{"formula": "Cu3GeSe4", "sg": "I-42m", "xc": "r2SCAN meta-GGA", "density [g/cm3]": 5.70, "energy relative to competing phases [meV atom⁻¹]": -15, "atomization energy per atom [eV per atom]": 3.52, "electronic density of states at the Fermi level N(EF) [per eV per atom]": 0.52}
{"formula": "BaCu3O4", "sg": "Cmmm", "xc": "r2SCAN meta-GGA", "density [g/cm3]": 5.45, "energy relative to competing phases [meV atom⁻¹]": 11, "atomization energy per atom [eV per atom]": 4.44}
{"formula": "Nb₂GaC MAX phase", "experiment": "density 7.73 g/cm³ (theoretical density from lattice parameters)", "xc": "r2SCAN meta-GGA", "density [g/cm3]": 7.69, "energy relative to competing phases [meV atom⁻¹]": -17, "electronic density of states at the Fermi level N(EF) [per eV per atom]": 0.43}
{"formula": "ZrMoAl", "sg": "Cmcm, orthorhombic", "xc": "r2SCAN meta-GGA", "density [g/cm3]": 6.61, "energy relative to competing phases [meV atom⁻¹]": 23, "atomization energy per atom [eV per atom]": 5.34, "electronic density of states at the Fermi level N(EF) [per eV per atom]": 0.70}
{"formula": "La₄Au₃Ge", "sg": "Pmm2, orthorhombic", "xc": "r2SCAN meta-GGA", "density [g/cm3]": 9.09, "energy relative to competing phases [meV atom⁻¹]": 32, "atomization energy per atom [eV per atom]": 4.62, "electronic density of states at the Fermi level N(EF) [per eV per atom]": 0.77}
{"formula": "La9Co2Sn3", "sg": "P-3m1", "xc": "r2SCAN meta-GGA", "density [g/cm3]": 6.70, "energy relative to competing phases [meV atom⁻¹]": 28, "atomization energy per atom [eV per atom]": 4.39, "electronic density of states at the Fermi level N(EF) [per eV per atom]": 0.74}
{"formula": "Hf₂CoAs", "sg": "P2₁/m, monoclinic", "xc": "r2SCAN meta-GGA", "density [g/cm3]": 11.91, "energy relative to competing phases [meV atom⁻¹]": 23, "atomization energy per atom [eV per atom]": 5.84, "electronic density of states at the Fermi level N(EF) [per eV per atom]": 0.51}
{"formula": "FeB", "sg": "Cmcm, orthorhombic", "experiment": "FeB (Pnma): density 6.75 g/cm³", "xc": "r2SCAN+rVV10", "density [g/cm3]": 6.92, "energy relative to competing phases [meV atom⁻¹]": -53, "atomization energy per atom [eV per atom]": 5.88, "electronic density of states at the Fermi level N(EF) [per eV per atom]": 0.46}
{"formula": "Y₃Zr₂N₄", "sg": "C2/m, monoclinic", "xc": "r2SCAN meta-GGA", "density [g/cm3]": 6.09, "energy relative to competing phases [meV atom⁻¹]": 42, "atomization energy per atom [eV per atom]": 6.50, "electronic density of states at the Fermi level N(EF) [per eV per atom]": 0.29}
{"formula": "Pr₆N₅", "sg": "C2/m, monoclinic", "xc": "r2SCAN meta-GGA", "density [g/cm3]": 7.08, "energy relative to competing phases [meV atom⁻¹]": -4, "electronic density of states at the Fermi level N(EF) [per eV per atom]": 0.29}
{"formula": "Ho4Sb3Te", "sg": "Pmmm", "xc": "r2SCAN+rVV10", "density [g/cm3]": 8.32, "energy relative to competing phases [meV atom⁻¹]": 2, "electronic density of states at the Fermi level N(EF) [per eV per atom]": 0.23}
{"formula": "Ta4N5", "sg": "I4/m", "xc": "r2SCAN meta-GGA", "density [g/cm3]": 13.12, "energy relative to competing phases [meV atom⁻¹]": 52, "atomization energy per atom [eV per atom]": 7.47, "electronic density of states at the Fermi level N(EF) [per eV per atom]": 0.16}
{"formula": "Sc₈CoCu₂", "sg": "C2/m, monoclinic", "xc": "r2SCAN meta-GGA", "density [g/cm3]": 4.12, "energy relative to competing phases [meV atom⁻¹]": 2, "atomization energy per atom [eV per atom]": 4.23, "electronic density of states at the Fermi level N(EF) [per eV per atom]": 0.53}
{"formula": "X2-Y2SiO5", "sg": "C2/c", "experiment": "density 4.44 g/cm³ (monoclinic C2/c, single crystal)", "xc": "r2SCAN+rVV10", "density [g/cm3]": 4.49, "energy relative to competing phases [meV atom⁻¹]": -35, "atomization energy per atom [eV per atom]": 7.17}
{"formula": "YbSi₂", "sg": "P6/mmm, hexagonal", "experiment": "density 7.54 g/cm³ (hexagonal)", "xc": "r2SCAN meta-GGA", "density [g/cm3]": 6.95, "energy relative to competing phases [meV atom⁻¹]": 28, "atomization energy per atom [eV per atom]": 4.32}
{"formula": "Bi₄Sb₃S", "sg": "Pm, monoclinic", "xc": "r2SCAN+rVV10", "density [g/cm3]": 8.19, "energy relative to competing phases [meV atom⁻¹]": 94, "atomization energy per atom [eV per atom]": 2.69, "electronic density of states at the Fermi level N(EF) [per eV per atom]": 0.40}